First-principles data

Ag2CdO(CO3) (Pmma)
functional: DFT-HSE06
calculated band gap: 1.83 eV

orthorhombic GeSi2 (Imma)
functional: DFT-HSE06
calculated band gap: 1.00 eV

orthorhombic Ge5As4 (Pnma)
functional: DFT-HSE06
calculated band gap: 1.87 eV

Na2AlWO5F (Imma)
functional: DFT-HSE06
calculated band gap: 3.95 eV

monoclinic PbIn16Se7S16 (Cm)
functional: HSEsol
calculated band gap: 1.70 eV

triclinic Sc31As10S30 (P1)
functional: r²SCAN+rVV10
calculated band gap: 0.00 eV

triclinic NH4CuAl2(NH3)F8 (P1)
functional: DFT-r2SCAN
calculated band gap: 3.40 eV

triclinic EuGe15SiTe31 (P1)
functional: DFT-HSE06
calculated band gap: 0.75 eV

tetragonal Th4Fe4AlSi3 (P4mm)
functional: DFT-HSE06
calculated band gap: 0.00 eV

tetragonal Sr4CuFeGe2O12 (P4/mmm)
functional: DFT-r2SCAN
calculated band gap: 0.06 eV

CrVO4-type VPO4 (Cmcm)
functional: DFT-r2SCAN
calculated band gap: 0.82 eV

hexagonal BeTe (P63mc)
functional: HSE06 with spin-orbit coupling
calculated band gap: 2.56 eV
lab value: BeTe (F-43m): band gap 2.8 eV (indirect)

orthorhombic MoOsSi (Pnma)
functional: DFT-r2SCAN
calculated band gap: 0.00 eV

tetragonal Li2CuGeS4 (I-42m)
functional: DFT-HSE06
calculated band gap: 0.66 eV

triclinic NaGdGe28Te6Se24 (P1)
functional: DFT-HSE06
calculated band gap: 0.96 eV

PtRhTe3 (P63mc)
functional: r²SCAN+rVV10
calculated band gap: 0.00 eV